Calculated properties

| compound | case | method | remark | thermodynamic charge-state transition energy (+2/+1) measured from the valence band top of amorphous ZrO₂ [eV] | thermodynamic charge-state transition energy (+1/-1) measured from the valence band top of amorphous ZrO₂ [eV] |
|---|---|---|---|---|---|
| Al substituting for Zr near the a-ZrO₂/a-Al₂O₃ interface | at a depth of 1.3 Å in amorphous ZrO₂ from interface 1, 7-fold coordinated by O | HISS | one site in one model; involves a charge at which the stack's own anions bond to each other; not converged with the cell's size; the same calculation in HSE06 missed its lab check | 1.51 | 2.29 |